We ran GGA-PBEsol on the (100) surface of YPd3Au4 (space group Immm) (4.0 Å film) and found that its work function is 4.55 eV.
When VIr8Ni2 (space group C2/m) is calculated with HSE, the calculated band gap is 0.00 eV.
We ran PET-OMat-S (machine-learned potential) on the Ag3MnF7(010) surface (space group Cm) (10.6 Å film) and found that its surface energy is 0.29 J/m2.
When Al3Ga3NP3As2 (space group Pm) is calculated with PBE0 (remark: doubtful: it includes the strain energy of another functional's geometry), the energy of mixing from Ga6NP3As2 and Al6NP3As2 in the Pm structure is 12.49 meV/atom.
When Te substituting for Ir in IrN2 (space group P21/c) (1 in 16) is calculated with r²SCAN+D3(BJ)-ATM, the substitution energy is 3.68 eV.
We ran TM on a Ge-on-Mn substitution (Ge_{Mn}) in L12 MnPt3 (1 in 8) (remark: doubtful: it includes the strain energy of another functional's geometry) and found that its substitution energy is 0.33 eV.
When a W-on-Pu substitution (W_{Pu}) in B1 PuSe (1 in 16) is calculated with vdW-DF2 (remark: doubtful: it includes the strain energy of another functional's geometry), the substitution energy is 5.18 eV.
We ran GGA-PBEsol on GdFe2B2 (space group I4/mmm) and found that its density of states within about 0.2 eV of the Fermi level is 0.832 states/eV per atom, its spin polarisation near the Fermi level is -45.49 % and its largest spin moment on one atom is 6.988 μB.
We ran MACE-MPA-0 (machine-learned potential) on Co3PtPd2 (space group C2/m) and found that its shear modulus (Hill average) is 79.47 GPa, its Young's modulus (Hill average) is 210.7 GPa, its Poisson's ratio (Hill average) is 0.326, its longitudinal speed of sound in a polycrystal is 5.063 km/s, its transverse speed of sound in a polycrystal is 2.572 km/s and its elastic Debye temperature is 360.7 K.
We ran HSE on the Y4AsTe3(100) surface (space group I4/mmm) (6.0 Å film) (remark: doubtful: it includes the strain energy of another functional's geometry) and found that its surface energy is 0.38 J/m2.
We ran HSE03 on the CrRh3(11-20) surface (space group P-6m2) (5.3 Å film) and found that its density of states within about 0.2 eV of the Fermi level is 1.018 states/eV per atom.
We ran GGA-PBEsol on FeCoPd4 (space group P4/mmm) and found that its elastic constant C13 is 167.5 GPa, its elastic constant C33 is 274.9 GPa, its elastic constant C44 is 111.9 GPa, its largest spin moment on one atom is 2.987 μB, its Poisson's ratio (Hill average) is 0.316 and its longitudinal speed of sound in a polycrystal is 5.330 km/s.